| formula | symmetry | system | method | energy relative to the unstrained cell [meV/atom] | uniaxial stress, positive in tension [GPa] |
|---|---|---|---|---|---|
| Ge1 O8 Si1 Zr2 | I-4 | uniaxial strain ∥ [001]: -3.6% | MACE-MPA-0 (machine-learned potential) | 10.03 | -8.563 |